Calculated properties

Compound & Symmetry & System & Functional & Remark & Result & lab value \\
\hline
zirconium silicon sulfide (ZrSiS) & P4/nmm & (001) facet & r2SCAN+rVV10 & - & surface energy σ 0.58 J/m^2 & - \\
RuMo17N36 & Cm & - & r2SCAN meta-GGA & - & G-modulus 207 GPa; E-modulus 517 GPa & - \\
Mo$_{2}$YCsO$_{8}$ & P2/c & - & r2SCAN meta-GGA & - & formation energy -2.65 eV/atom & - \\
Ga$_{3}$Zr$_{2}$ & Fdd2 & - & r2SCAN meta-GGA & - & average formation energy E$_{f}$ for a vacancy set 2.00 eV & - \\
ZnCdMg$_{2}$S$_{4}$ & I$\bar{4}$2m & - & HSE06 hybrid DFT & - & calculated smallest direct band-gap energy E$_{g}$,dir 3.44 eV; density 3.25 g/cm3; energy relative to competing phases 16 meV per atom & - \\
wurtzite CdTe & P63mc & - & r2SCAN+rVV10 & - & G-modulus 13 GPa; E-modulus 35 GPa & CdTe (F-43m): shear modulus = 14.2 GPa, Young's modulus = 36.5 GPa \\
MgPd6Sn & P4/mmm & - & r2SCAN+rVV10 & - & density 10.52 g/cm3; energy relative to competing phases 7 meV per atom; cohesive energy (E$_{coh}$) 4.48 eV/atom; electronic density of states at the Fermi level N(E$_{F}$) 0.73 per eV per atom & - \\
Ho2V2O7 & Fd-3m & - & HSE06 hybrid DFT & 4f levels left out & calculated smallest direct band-gap energy E$_{g}$,dir 2.35 eV & - \\
scandium digermanide (ScGe$_{2}$) & Cmcm & (131) facet & DFT (PBEsol) & - & surface energy σ 1.23 J/m^2 & - \\
tricalcium tungstate (Ca$_{3}$WO$_{6}$) & R$\bar{3}$ & - & r2SCAN+rVV10 & - & density 4.84 g/cm3; energy relative to competing phases -52 meV per atom; cohesive energy (E$_{coh}$) 6.31 eV/atom & - \\
HgEr$_{2}$S$_{4}$ & Fd$\bar{3}$m & - & HSE06 hybrid DFT & 4f levels left out & calculated band gap 1.20 eV & - \\
ScKTe$_{2}$ & R$\bar{3}$m & - & r2SCAN+rVV10 & - & formation energy -1.49 eV/atom & - \\
Fe4Si & I4/m & (121) surface & BEEF-vdW, on RPBE's structures & - & ΔE$_{ads}$ of H* (DFT, BEEF-vdW) -0.61 eV; ΔE$_{ads}$ of N* (DFT, BEEF-vdW) -0.64 eV; E$_{ads}$(H) − E$_{ads}$(N) (BEEF-vdW) 0.02 eV & - \\
Ca$_{2}$O$_{2}$F$_{2}$ & C2/m & - & r2SCAN+rVV10, averaged at 300 K & - & mean hole effective mass m$_{h}$* 8.70 m_e & - \\
SnTi$_{9}$Sc$_{8}$B$_{36}$ & R$\bar{3}$m & - & r2SCAN meta-GGA & - & net magnetization 0.00 μ_B/atom & - \\
Pt$_{6}$PdSc & P4/mmm & He interstitial (He$_\text{i}$) & r2SCAN meta-GGA & - & He binding energy (one added atom) -4.10 eV; volume change on inserting one He atom 8.3 Å3; change in total cell magnetisation on addition of one helium atom 0.00 μB & - \\